{"compound": "hexagonal TaSi₂", "space_group": "P6₂22, No. 180", "system": "0.2 at.% excess Ta", "method": "PBEsol + transition-state theory with r2SCAN vibrations", "remark": "the same calculation in r2SCAN missed its lab check on diffusion in compounds; a lower path may exist", "Arrhenius activation energy at 300 °C of the net-transport (not tracer) diffusivity of Ta (along c) [eV]": 1.64, "log10 of the net-transport (not tracer) diffusivity of Ta in cm²/s at 100 °C (along c)": -27.0, "log10 of the net-transport (not tracer) diffusivity of Ta in cm²/s at 300 °C (along c)": -19.3, "log10 of the net-transport (not tracer) diffusivity of Ta in cm²/s at 400 °C (along c)": -17.1}
{"compound": "tetragonal Ta₂Si", "space_group": "I4/mcm, No. 140", "system": "0.2 at.% excess Ta", "method": "RPBE + transition-state theory with r2SCAN vibrations", "remark": "the same calculation in r2SCAN missed its lab check on diffusion in compounds; a lower path may exist", "Arrhenius activation energy at 300 °C of the net-transport (not tracer) diffusivity of Ta (in the basal plane) [eV]": 5.11, "log10 of the net-transport (not tracer) diffusivity of Ta in cm²/s at 100 °C (in the basal plane)": -69.7, "log10 of the net-transport (not tracer) diffusivity of Ta in cm²/s at 300 °C (in the basal plane)": -45.5, "log10 of the net-transport (not tracer) diffusivity of Ta in cm²/s at 400 °C (in the basal plane)": -38.9}